ordered AgI0.5Br0.5 (100) (space group P4/nmm, #129), thickness t = 4.3 Å by HSE06@PBE → computed band gap 3.08 eV